First-principles data

Crystal, Symmetry, Functional, Result
Na2Mn(SO4)2, "C2/c, No. 15", r2SCAN+U, electron effective mass m* along a direction tilted 5° from the reciprocal axis a* 0.54 m₀; m_e* at 5° from c 0.60 m₀; effective mass of electrons along the crystallographic b axis 0.61 m₀
C28H16N10NiS4, "I-4, No. 82", r2SCAN+rVV10, electron mass m* in the basal (ab) plane 1.7 m₀; electron effective mass along [001] 28 m₀
CsKTlSb, "Amm2, No. 38", r2SCAN+rVV10, conduction-band effective mass along a 0.53 m₀; effective mass of electrons along the crystallographic b axis 0.68 m₀; electron effective mass along [001] 0.91 m₀
NaMgGa(SO4)3, R3c, DFT (r2SCAN), electron mass m* in the basal (ab) plane 0.52 m₀; electron effective mass along [001] 0.56 m₀